{"compound": "Sr4Ta6O19", "space_group": "I23", "system": "(100) surface", "method": "HSE06, as a correction to r2SCAN+rVV10", "remark": "about 0.6 eV less on a face of like energy", "HSE06 ionisation potential (IP) [eV]": 8.00, "EA (HSE06) [eV]": 4.20}